DFT results

1. Mg4RhAu (I4/mcm): DFT-PBE volume 19.8 Å³ per atom
2. K3AuSn4 (Pmmn): DFT-r2SCAN volume 36.4 Å³ per atom